Calculations on an isolated system of one neutral nickel atom and one neutral molybdenum atom (lowest electronic state found, head-on collision, by centre-of-mass energy) with scalar-relativistic CCSD(T) (remark: not checked against measurements; less sure, as one determinant describes the pair poorly) yield a classical turning point at 1 eV of 1.739 Å, a classical turning point at 3 eV of 1.639 Å, a classical turning point at 30 eV of 1.251 Å, a classical turning point at 100 eV of 1.014 Å and a classical turning point at 300 eV of 0.803 Å.

Calculations on an isolated pair of neutral Kr and Sr atoms (lowest electronic state found, head-on collision, by centre-of-mass energy) with scalar-relativistic ωB97M-V (remark: not checked against measurements) yield a classical turning point at 1 eV of 2.640 Å, a classical turning point at 3 eV of 2.272 Å, a classical turning point at 10 eV of 1.898 Å, a classical turning point at 30 eV of 1.558 Å, a classical turning point at 100 eV of 1.192 Å and a classical turning point at 300 eV of 0.891 Å.

Calculations on an isolated system of one neutral carbon atom and one neutral chromium atom (lowest electronic state found, head-on collision, by centre-of-mass energy) with scalar-relativistic r2SCAN (remark: not checked against measurements) yield a classical turning point at 1 eV of 1.237 Å, a classical turning point at 3 eV of 1.179 Å, a classical turning point at 10 eV of 1.056 Å, a classical turning point at 30 eV of 0.896 Å, a classical turning point at 100 eV of 0.702 Å and a classical turning point at 300 eV of 0.522 Å.

With scalar-relativistic r2SCAN, we obtain for an isolated system of one neutral fluorine atom and one neutral copper atom (lowest electronic state found, head-on collision, by centre-of-mass energy) (remark: not checked against measurements) a classical turning point at 1000 eV of 0.3985 Å and a classical turning point at 3000 eV of 0.2561 Å.

Calculations on an isolated system of one neutral beryllium atom and one neutral sodium atom (lowest electronic state found, head-on collision, by centre-of-mass energy) with scalar-relativistic PBE0 (remark: not checked against measurements) yield a classical turning point at 1000 eV of 0.2092 Å and a classical turning point at 3000 eV of 0.1113 Å.

With scalar-relativistic CCSD(T), we obtain for an isolated system of one neutral chlorine atom and one neutral potassium atom (lowest electronic state found, head-on collision, by centre-of-mass energy) (remark: not checked against measurements) a classical turning point at 1 eV of 1.865 Å, a classical turning point at 3 eV of 1.779 Å, a classical turning point at 10 eV of 1.583 Å, a classical turning point at 30 eV of 1.287 Å, a classical turning point at 100 eV of 0.970 Å and a classical turning point at 300 eV of 0.711 Å.

With scalar-relativistic CCSD(T), we obtain for an isolated system of one neutral nitrogen atom and one neutral tantalum atom (lowest electronic state found, head-on collision, by centre-of-mass energy) (remark: not checked against measurements) a classical turning point at 1000 eV of 0.4571 Å and a classical turning point at 3000 eV of 0.308 Å.

Calculations on an isolated pair of neutral Al and Ni atoms (lowest electronic state found, head-on collision, by centre-of-mass energy) with scalar-relativistic MP2 (remark: not checked against measurements; less sure, as one determinant describes the pair poorly) yield a classical turning point at 100 eV of 0.873 Å.

Calculations on an isolated pair of neutral He and Na atoms (lowest electronic state found, head-on collision, by centre-of-mass energy) with scalar-relativistic CCSD(T) (remark: not checked against measurements) yield a classical turning point at 1000 eV of 0.1461 Å and a classical turning point at 3000 eV of 0.0699 Å.

With scalar-relativistic ωB97M-V, we obtain for an isolated system of one neutral aluminum atom and one neutral molybdenum atom (lowest electronic state found, head-on collision, by centre-of-mass energy) (remark: not checked against measurements) a classical turning point at 1 eV of 1.949 Å, a classical turning point at 3 eV of 1.766 Å, a classical turning point at 10 eV of 1.527 Å, a classical turning point at 30 eV of 1.281 Å, a classical turning point at 100 eV of 1.006 Å and a classical turning point at 300 eV of 0.744 Å.

Calculations on an isolated system of one neutral tantalum atom and one neutral rhenium atom (lowest electronic state found, head-on collision, by centre-of-mass energy) with scalar-relativistic r2SCAN (remark: not checked against measurements) yield a classical turning point at 300 eV of 0.975 Å, a classical turning point at 1000 eV of 0.756 Å and a classical turning point at 3000 eV of 0.577 Å.

Calculations on an isolated system of one neutral indium atom and one neutral tungsten atom (lowest electronic state found, head-on collision, by centre-of-mass energy) with scalar-relativistic LDA (remark: not checked against measurements; lacks spin-orbit coupling, which matters here) yield a classical turning point at 1 eV of 2.065 Å, a classical turning point at 3 eV of 1.956 Å, a classical turning point at 10 eV of 1.748 Å, a classical turning point at 30 eV of 1.510 Å and a classical turning point at 100 eV of 1.228 Å.

Calculations on an isolated system of one neutral carbon atom and one neutral xenon atom (lowest electronic state found, head-on collision, by centre-of-mass energy) with scalar-relativistic PBE0 (remark: not checked against measurements) yield a classical turning point at 1000 eV of 0.4399 Å and a classical turning point at 3000 eV of 0.2775 Å.

Calculations on an isolated pair of neutral K and Cd atoms (lowest electronic state found, head-on collision, by centre-of-mass energy) with scalar-relativistic ωB97M-V (remark: not checked against measurements) yield a classical turning point at 1 eV of 2.592 Å, a classical turning point at 3 eV of 2.191 Å, a classical turning point at 10 eV of 1.749 Å, a classical turning point at 30 eV of 1.412 Å, a classical turning point at 100 eV of 1.082 Å and a classical turning point at 300 eV of 0.823 Å.

With scalar-relativistic ωB97M-V, we obtain for an isolated system of one neutral gallium atom and one neutral yttrium atom (lowest electronic state found, head-on collision, by centre-of-mass energy) (remark: not checked against measurements) a classical turning point at 1000 eV of 0.611 Å and a classical turning point at 3000 eV of 0.4287 Å.

Calculations on a system of two uncharged Ca atoms in free space (lowest electronic state found, head-on collision, by centre-of-mass energy) with scalar-relativistic PBE0 (remark: not checked against measurements) yield a classical turning point at 1000 eV of 0.4778 Å and a classical turning point at 3000 eV of 0.3123 Å.